Calculated properties

1. CuCdHgGaTe4 (No. 82): r2SCAN theoretical E_g^dir 0.416 eV